Simulation summary

r2SCAN meta-GGA gives monoclinic RaGaH5 [P2_1, monoclinic] a theoretical band gap of 3.88 eV.

HSE06 hybrid DFT predicts that monoclinic CaFe3Si4O12 [C2, monoclinic] has a theoretical band gap of 3.16 eV.

HSE06 hybrid DFT gives Rb2K2V2O7 [C2/m] a theoretical band gap of 5.07 eV.

HSE06 hybrid DFT predicts that orthorhombic Sr2Mn2O5 [Pbam, orthorhombic] has a theoretical band gap of 3.15 eV.

r2SCAN+U gives BaCoWO6 [C2] a theoretical band gap of 1.98 eV.

r2SCAN meta-GGA predicts that orthorhombic MgSnF4 [Cmc2_1, orthorhombic] has a theoretical band gap of 4.90 eV.

HSE06 hybrid DFT gives cubic Ca3Fe4P4 [I-43m, cubic] a theoretical band gap of 1.05 eV.

HSE06 hybrid DFT predicts that monoclinic NaTlOsCl6 [C2, monoclinic] has a theoretical band gap of 1.47 eV.

HSE06 hybrid DFT gives orthorhombic K3Al2Sb3 [Cmcm, orthorhombic] a theoretical band gap of 1.09 eV.

HSE06 hybrid DFT predicts that monoclinic AuBiSb2 [C2/m, monoclinic] has a theoretical band gap of 0.00 eV.

HSE06 hybrid DFT gives monoclinic Zn3SnF8 [Cm, monoclinic] a theoretical band gap of 5.01 eV.

HSE06 hybrid DFT gives monoclinic Cs2Li2PaS4 [C2/m, monoclinic] a theoretical band gap of 2.08 eV.

HSE06 hybrid DFT predicts that monoclinic La2Ce3YN6 [C2/m, monoclinic] has a theoretical band gap of 0.00 eV.

HSE06 hybrid DFT gives Tl3MoO3F3 [R3] a theoretical band gap of 4.08 eV.

r2SCAN meta-GGA predicts that trigonal Y3Cu2Zn [P-3m1, trigonal] has a theoretical band gap of 0.00 eV.

HSE06 hybrid DFT gives K2PbGeCl6 [R3] a theoretical band gap of 3.71 eV.

r2SCAN meta-GGA predicts that orthorhombic CuTaSe3 [Pnma, orthorhombic] has a theoretical band gap of 0.37 eV.

r2SCAN+rVV10 gives monoclinic CsTlPuSe3 [P2_1/m, monoclinic] a theoretical band gap of 0.37 eV.

r2SCAN+rVV10 predicts that monoclinic C10H16ClNO4 [P2_1/m, monoclinic] has a theoretical band gap of 4.39 eV.

HSE06 hybrid DFT predicts that rhombohedral LiGaSiO4 [R3, rhombohedral] has a theoretical band gap of 6.15 eV.

r2SCAN meta-GGA gives hexagonal LaYNi4Ga2 [P-6m2, hexagonal] a theoretical band gap of 0.00 eV.

r2SCAN+rVV10 predicts that CrP2S7 [C2] has a theoretical band gap of 0.00 eV.

HSE06 hybrid DFT predicts that monoclinic C13H13NOS [Pc, monoclinic] has a theoretical band gap of 4.30 eV.

HSE06 hybrid DFT predicts that rhombohedral K3Sc3HfS8 [R-3m, rhombohedral] has a theoretical band gap of 2.55 eV.